## fourth transition state in the aqueous cleavage of the Si-N bond of SiF3-N(SiH3)2 (a cluster model of silicon nitride) by acid hydrolysis with H3O⁺, 6 further explicit waters, etchant at 1 mol/L, associative path; at this point: Si-N breaks
B3LYP-D4/C-PCM results
Si-N bond distance (bond to the leaving group): 2.479 Å
abs(ν_imag): 39 cm⁻¹